Calculated properties

| crystal | symmetry | method | ħω_p (intraband, unscreened) [eV] | smallest principal Drude plasma energy ħω_p [eV] | position of the lowest plasmon resonance [eV] | solar absorptance of an opaque sample [%] | luminous transmittance T_lum for a 10 nm thin film [%] | width of the hyperbolic region [eV] |
|---|---|---|---|---|---|---|---|---|
| YZr4Ru5 | No. 123 | r²SCAN | 4.45 | 4.13 | 11.47 | 45 | 25 | 0.00 |
| Zr3SnC | Cmcm | r²SCAN | 3.75 | 2.52 | 17.14 | 50 | 30 | 0.00 |